Calculated properties

With HSE06 on r2SCAN geometries, we obtain for a Zn atom (neighbours O at 1.93, 1.98, 2.04 and 2.09 Å; nearest metal Ga at 2.99 Å; 2.55 Å from the defect) at interstitial H (charge +1; as a hydroxyl; nearest metals Zn at 2.4 Å, In at 2.5 Å, Zn at 2.6 Å, Ga at 3.3 Å and Ga at 3.7 Å) in InGaZnO4 (amorphous, low density, 4.75 g/cm³) (remark: such values missed their lab check; a learned potential made the glass) a ⁶⁷Zn C_Q of -15.0 MHz and a η (EFG) of 0.31.